According to LAK on r2SCAN geometries, an O atom (bonded to 1 Ga and 2 Zn; 2.85 Å from the defect) at an O vacancy (charge +2; the missing O was bonded to 4 Zn; nearest metals Zn at 2.1 Å, Zn at 2.4 Å, Zn at 2.6 Å, Zn at 3.0 Å and Ga at 3.2 Å) in amorphous Ga-Zn oxide (Ga:Zn = 1:5) (remark: such values missed their lab check; a learned potential made the glass; includes a lasting rearrangement of the glass) has an oxygen-17 quadrupolar coupling C_Q of 5.20 MHz. According to LAK on r2SCAN geometries, an O atom (bonded to 1 In and 2 Ga; 2.82 Å from the defect) at an O vacancy holding one H (charge -1; as H on metal; the missing O was bonded to 1 In and 3 Ga; nearest metals In at 1.5 Å, Ga at 1.7 Å, Ga at 2.1 Å, Ga at 2.7 Å and Ga at 3.0 Å) in a-InGaO (In:Ga = 1:1) (remark: such values missed their lab check; a learned potential made the glass; metals trap two of the electrons, and in HSE06 such forms are almost never as stable as charge +1; includes a lasting rearrangement of the glass) has an oxygen-17 quadrupolar coupling C_Q of 5.87 MHz. According to r2SCAN, an O atom (bonded to 1 In and 2 Ga; to 2 In and 2 Ga without the defect; 3.29 Å from the defect) at an O vacancy holding one H (charge -1; as H on metal; the missing O was bonded to 3 In and 1 Zn; nearest metals In at 1.9 Å, Zn at 2.2 Å, In at 2.3 Å, In at 2.5 Å and Ga at 3.2 Å) in amorphous In-Ga-Zn oxide (In:Ga:Zn = 4:1:1) (remark: such values missed their lab check; a learned potential made the glass; it may ionize in a larger cell; metals trap two of the electrons, and in HSE06 such forms are almost never as stable as charge +1) has an oxygen-17 quadrupolar coupling C_Q of 5.09 MHz and a η_Q of 0.85. According to r2SCAN, an O atom (bonded to 1 In, 1 Ga and 1 Zn; 3.42 Å from the defect) at interstitial H (charge -1; as a hydroxyl; nearest metals Ga at 2.4 Å, Zn at 2.4 Å, In at 2.5 Å, In at 2.8 Å and Ga at 3.3 Å) in amorphous InGaZnO4 (cooled at 3 K/ps) (remark: such values missed their lab check; a learned potential made the glass; it may ionize in a larger cell; metals trap two of the electrons, and in HSE06 such forms are almost never as stable as charge +1; includes a lasting rearrangement of the glass) has an oxygen-17 quadrupolar coupling C_Q of 5.22 MHz and a η_Q of 0.25. At the LAK on r2SCAN geometries level, an O atom (bonded to 2 In and 2 Ga at 1.91 to 2.48 Å) in a-InGaO (In:Ga = 1:2) (no defects, quench #7) (remark: such values missed their lab check; a learned potential made the glass) shows an oxygen-17 quadrupolar coupling C_Q of 3.09 MHz. At the r2SCAN with semicore states level, an O atom (bonded to 1 In and 2 Ga at 1.81 to 2.20 Å) in amorphous In-Ga-Zn oxide (In:Ga:Zn = 2:3:1) (defect-free, quenched sample 4) (remark: such values missed their lab check; a learned potential made the glass) shows an oxygen-17 quadrupolar coupling C_Q of 5.50 MHz. At the r2SCAN level, an O atom (bonded to 4 In; 2.66 Å from the defect) (the lower in coupling of 2 such) at an O vacancy with one H 3.1 Å away (charge -1; as H on metal; the missing O was bonded to 4 In; the metals nearest to the vacant site are In at 1.7 Å, In at 1.9 Å, In at 2.2 Å, In at 3.1 Å and In at 3.7 Å) in amorphous 10:1:1 indium-gallium-zinc oxide (remark: such values missed their lab check; a learned potential made the glass; it may ionize in a larger cell; metals trap two of the electrons, and in HSE06 such forms are almost never as stable as charge +1; the sign means little, as η is near 1) shows an oxygen-17 quadrupolar coupling C_Q of 1.87 MHz and a η_Q of 0.96. According to r2SCAN with semicore states, an O atom (bonded to 3 Ga at 1.86 to 1.96 Å) in a-GaZnO (Ga:Zn = 2:1) (no defects, quench #4) (remark: such values missed their lab check; a learned potential made the glass) has an oxygen-17 quadrupolar coupling C_Q of 5.18 MHz. According to r2SCAN, an O atom (bonded to 4 In; 2.99 Å from the defect) at an O vacancy (charge +2; the missing O was bonded to 2 In and 1 Ga; nearest metals Ga at 1.9 Å, In at 2.5 Å, In at 2.8 Å, In at 3.2 Å and In at 3.6 Å) in a-InGaO (In:Ga = 2:1) (remark: such values missed their lab check; a learned potential made the glass; includes a lasting rearrangement of the glass) has an oxygen-17 quadrupolar coupling C_Q of -1.64 MHz and a η_Q of 0.72. At the HSE06 on r2SCAN geometries level, an O atom (bonded to 3 In and 1 Zn; 3.29 Å from the defect) at an O vacancy (charge +2; the missing O was bonded to 3 In; nearest metals In at 2.3 Å, In at 2.5 Å, In at 3.0 Å, In at 3.6 Å and In at 3.7 Å) in a-InZnO (In:Zn = 5:1) (remark: such values missed their lab check; a learned potential made the glass; includes a lasting rearrangement of the glass) shows an oxygen-17 quadrupolar coupling C_Q of -2.18 MHz. According to LAK on r2SCAN geometries, an O atom (bonded to 1 In, 1 Ga and 1 Zn; 3.58 Å from the defect) at interstitial H (charge -1; as a hydroxyl; nearest metals Ga at 2.5 Å, Zn at 2.5 Å, Ga at 2.5 Å, Ga at 2.5 Å and Ga at 2.7 Å) in amorphous In-Ga-Zn oxide (In:Ga:Zn = 1:4:1) (remark: such values missed their lab check; a learned potential made the glass; metals trap two of the electrons, and in HSE06 such forms are almost never as stable as charge +1; includes a lasting rearrangement of the glass) has an oxygen-17 quadrupolar coupling C_Q of 5.21 MHz. At the r2SCAN level, an O atom (bonded to 1 In and 3 Zn; 3.12 Å from the defect) at an O vacancy holding one H (charge +1; as H on metal; the missing O was bonded to 5 Zn; nearest metals Zn at 1.9 Å, Zn at 2.0 Å, Zn at 2.1 Å, Zn at 2.4 Å and Zn at 2.5 Å) in a-InZnO (In:Zn = 1:2) (remark: such values missed their lab check; a learned potential made the glass) shows an oxygen-17 quadrupolar coupling C_Q of 3.03 MHz and a η_Q of 0.55. At the r2SCAN with semicore states level, an O atom (bonded to 1 In and 2 Ga at 1.84 to 2.21 Å) in amorphous In-Ga oxide (In:Ga = 1:5) (defect-free, quenched sample 6) (remark: such values missed their lab check; a learned potential made the glass) shows an oxygen-17 quadrupolar coupling C_Q of 6.34 MHz. At the r2SCAN level, an O atom (bonded to 2 Ga and 1 Zn; to 2 Ga and 2 Zn without the defect; 3.95 Å from the defect) at interstitial H (charge +1; as a hydroxyl; nearest metals Zn at 2.4 Å, Zn at 2.4 Å, Zn at 2.4 Å, Zn at 2.7 Å and Ga at 2.7 Å) in a-GaZnO (Ga:Zn = 1:1) (remark: such values missed their lab check; a learned potential made the glass) shows an oxygen-17 quadrupolar coupling C_Q of 5.33 MHz and a η_Q of 0.47. At the HSE06 on r2SCAN geometries level, an O atom (bonded to 1 Ga and 3 Zn; 3.43 Å from the defect) at an O vacancy with one H 4.2 Å away (charge -1; as H on metal; the missing O was bonded to 4 Zn; the metals nearest to the vacant site are Zn at 1.5 Å, Zn at 1.7 Å, In at 2.1 Å, Zn at 2.7 Å and Zn at 3.3 Å) in amorphous 1:1:4 indium-gallium-zinc oxide (remark: such values missed their lab check; a learned potential made the glass; it may ionize in a larger cell; metals trap two of the electrons, and in HSE06 such forms are almost never as stable as charge +1) shows an oxygen-17 quadrupolar coupling C_Q of -2.35 MHz. According to r2SCAN, an O atom (bonded to 1 Ga and 3 Zn; 3.26 Å from the defect) at an O vacancy (charge 0; the missing O was bonded to 4 Zn; nearest metals Zn at 1.5 Å, Zn at 1.6 Å, Zn at 1.9 Å, Zn at 2.2 Å and Zn at 3.1 Å) in a-GaZnO (Ga:Zn = 1:2) (remark: such values missed their lab check; a learned potential made the glass) has an oxygen-17 quadrupolar coupling C_Q of 3.28 MHz and a η_Q of 0.88. According to LAK on r2SCAN geometries, an O atom (bonded to 1 In and 3 Zn at 1.97 to 2.25 Å) in amorphous 1:1:2 indium-gallium-zinc oxide (no defects, quench #8) (remark: such values missed their lab check; a learned potential made the glass) has an oxygen-17 quadrupolar coupling C_Q of 3.09 MHz. At the LAK on r2SCAN geometries level, an O atom (bonded to 2 In, 1 Ga and 1 Zn at 1.97 to 2.21 Å) in amorphous 3:1:1 indium-gallium-zinc oxide (no defects, quench #8) (remark: such values missed their lab check; a learned potential made the glass) shows an oxygen-17 quadrupolar coupling C_Q of -2.17 MHz. According to HSE06 on r2SCAN geometries, an O atom (bonded to 3 In and 1 Zn; 3.83 Å from the defect) at interstitial H (charge +1; as a hydroxyl; nearest metals Zn at 2.4 Å, Zn at 2.5 Å, Zn at 2.5 Å, In at 2.6 Å and In at 2.7 Å) in amorphous 5:1:3 indium-gallium-zinc oxide (remark: such values missed their lab check; a learned potential made the glass; the structure isn't a minimum in HSE06; includes a lasting rearrangement of the glass) has an oxygen-17 quadrupolar coupling C_Q of 1.18 MHz. According to HSE06 on r2SCAN geometries, an O atom (bonded to 1 In, 1 Ga and 1 Zn; to 1 In, 1 Ga and 2 Zn without the defect; 2.48 Å from the defect) at an O vacancy holding one H (charge -1; as H on metal; the missing O was bonded to 1 In, 1 Ga and 1 Zn; nearest metals Ga at 1.5 Å, Zn at 1.9 Å, In at 2.0 Å, Zn at 3.4 Å and Zn at 3.7 Å) in amorphous 2:1:2 indium-gallium-zinc oxide (remark: such values missed their lab check; a learned potential made the glass; it may ionize in a larger cell; metals trap two of the electrons, and in HSE06 such forms are almost never as stable as charge +1) has an oxygen-17 quadrupolar coupling C_Q of 4.38 MHz. According to LAK on r2SCAN geometries, an O atom (bonded to 2 In and 2 Zn; 2.94 Å from the defect) at interstitial H (charge -1; as H on metal; nearest metals Zn at 1.6 Å, In at 2.6 Å, Zn at 2.7 Å, Ga at 3.1 Å and Zn at 3.1 Å) in amorphous In-Ga-Zn oxide (In:Ga:Zn = 5:1:6) (remark: such values missed their lab check; a learned potential made the glass; usually not the lowest form at this charge; includes a lasting rearrangement of the glass) has an oxygen-17 quadrupolar coupling C_Q of 2.64 MHz. According to HSE06 on r2SCAN geometries, an O atom (bonded to 2 Ga and 1 Zn; 3.37 Å from the defect) at interstitial H (charge +1; as a hydroxyl; nearest metals Ga at 2.4 Å, Ga at 2.4 Å, Ga at 2.8 Å, Zn at 2.9 Å and Ga at 3.0 Å) in amorphous Ga-Zn oxide (Ga:Zn = 5:1) (remark: such values missed their lab check; a learned potential made the glass) has an oxygen-17 quadrupolar coupling C_Q of 5.41 MHz. According to LAK on r2SCAN geometries, an O atom (neighbours In at 2.12 Å (which has 5 O), In at 2.21 Å (5 O), In at 2.21 Å (6 O), In at 2.23 Å (6 O); 2.67 Å from the defect) at an O vacancy (charge 0; the missing O was bonded to 4 In; nearest metals In at 1.8 Å, In at 2.0 Å, In at 2.4 Å, In at 2.6 Å and In at 3.3 Å) in a-InGaO (In:Ga = 3:1) (remark: such values missed their lab check; a learned potential made the glass; it may ionize in a larger cell; the sign means little, as η is near 1) has an oxygen-17 quadrupolar coupling C_Q of 1.18 MHz and a η_Q of 0.85. According to LAK on r2SCAN geometries, an O atom (bonded to 1 Ga and 2 Zn at 1.81 to 1.97 Å) (the lower in coupling of 2 such) in amorphous 1:3:6 indium-gallium-zinc oxide (no defects, quench #8) (remark: such values missed their lab check; a learned potential made the glass; the sign means little, as η is near 1) has an oxygen-17 quadrupolar coupling C_Q of -4.25 MHz. At the LAK on r2SCAN geometries level, an O atom (bonded to 3 Ga; 3.24 Å from the defect) at an O vacancy holding two H (charge +2; as one H on metal and a hydroxyl; the missing O was bonded to 3 Ga; nearest metals Ga at 1.7 Å, Ga at 2.1 Å, Ga at 2.9 Å, Ga at 3.3 Å and Ga at 3.4 Å) in amorphous form of Ga₂O₃ (remark: such values missed their lab check; a learned potential made the glass) shows an oxygen-17 quadrupolar coupling C_Q of 5.27 MHz. At the HSE06 on r2SCAN geometries level, an O atom (bonded to 3 In and 1 Zn; 3.46 Å from the defect) at an O vacancy with one H 2.8 Å away (charge -1; as H on metal; the missing O was bonded to 4 In; the metals nearest to the vacant site are In at 1.7 Å, In at 2.0 Å, In at 2.2 Å, In at 2.4 Å and Ga at 3.4 Å) in amorphous 3:2:1 indium-gallium-zinc oxide (remark: such values missed their lab check; a learned potential made the glass; it may ionize in a larger cell; metals trap two of the electrons, and in HSE06 such forms are almost never as stable as charge +1) shows an oxygen-17 quadrupolar coupling C_Q of -0.38 MHz. At the r2SCAN level, an O atom (bonded to 1 In, 1 Ga and 2 Zn; 3.02 Å from the defect) at an O vacancy with two H 3.6 and 3.9 Å away (charge +2; as one H on metal and a hydroxyl; the missing O was bonded to 1 In and 3 Zn; the metals nearest to the vacant site are Zn at 1.7 Å, Zn at 2.2 Å, Zn at 2.2 Å, In at 2.5 Å and Zn at 3.0 Å) in amorphous In-Ga-Zn oxide (In:Ga:Zn = 2:1:3) (remark: such values missed their lab check; a learned potential made the glass) shows an oxygen-17 quadrupolar coupling C_Q of 4.04 MHz and a η_Q of 0.88. According to LAK on r2SCAN geometries, an O atom (bonded to 4 In; 2.74 Å from the defect) at interstitial H (charge -1; as H on metal; nearest metals In at 1.9 Å, Zn at 2.0 Å, In at 2.2 Å, In at 3.0 Å and In at 3.4 Å) in amorphous In-Zn oxide (In:Zn = 1:1) (remark: such values missed their lab check; a learned potential made the glass; usually not the lowest form at this charge; includes a lasting rearrangement of the glass) has an oxygen-17 quadrupolar coupling C_Q of 2.06 MHz. According to HSE06 on r2SCAN geometries, an O atom (bonded to 3 In and 1 Zn; 2.68 Å from the defect) at interstitial H (charge -1; as a hydroxyl; nearest metals In at 2.4 Å, In at 2.5 Å, In at 2.6 Å, Zn at 2.6 Å and In at 2.9 Å) in a-InZnO (In:Zn = 2:1) (remark: such values missed their lab check; a learned potential made the glass; the structure isn't a minimum in HSE06; it may ionize in a larger cell; metals trap two of the electrons, and in HSE06 such forms are almost never as stable as charge +1; includes a lasting rearrangement of the glass; the sign means little, as η is near 1) has an oxygen-17 quadrupolar coupling C_Q of -3.08 MHz. According to LAK on r2SCAN geometries, an O atom (bonded to 3 In; 3.92 Å from the defect) at an O vacancy (charge 0; the missing O was bonded to 4 In; nearest metals In at 2.0 Å, In at 2.2 Å, In at 2.5 Å, In at 2.5 Å and In at 3.4 Å) in amorphous form of In₂O₃ (remark: such values missed their lab check; a learned potential made the glass; it may ionize in a larger cell) has an oxygen-17 quadrupolar coupling C_Q of 4.54 MHz.